Crystal, Space group, Method, Volume per atom [Å³ per atom]
1T''-vanadium(IV) telluride, -, r2SCAN+rVV10, 26.1
GdNiO3, Pnma, DFT-r2SCAN, 10.7
PbZrO4, P21212, r2SCANh, 12.7
Rb2Pb2Te3, C2/c, r2SCAN+rVV10, 40.4